DFT results

r2SCAN gives FrLiCO3 (P21/c) a per-atom electron population of the occupied C(2p) states of 1.4, an occupied C 2p band centre relative to the VBM of -5.75 eV, a per-atom electron population of the occupied O(2p) states of 4.9 and an occupied O 2p band centre relative to the VBM of -2.87 eV.

r2SCAN gives Sc4Ru2CuIn (R-3m) a per-atom electron population of the occupied Sc(3d) states of 1.8, a band center ε_3d − E_F of occupied Sc states of -1.98 eV, a per-atom electron population of the occupied Ru(4d) states of 7.5, a band center ε_4d − E_F of occupied Ru states of -2.02 eV, a per-atom electron population of the occupied Cu(3d) states of 9.7 and a band center ε_3d − E_F of occupied Cu states of -3.39 eV.

r2SCAN predicts that Ba2Pt4InGe3 (P-4m2) has a minimum Pt–Ge interatomic distance of 2.56 Å, a minimum Pt–In interatomic distance of 2.69 Å and a minimum Ba–Pt interatomic distance of 3.42 Å.

r²SCAN+rVV10 gives Sr4AuBi2 (R-3m) a shear modulus G of 17.2 GPa, a modulus of elasticity of 43.9 GPa, a transverse contraction ratio of 0.28, a density of 6.43 g/cm^3, a bulk modulus under hydrostatic loading of 32.6 GPa and a universal elastic anisotropy index of 0.14.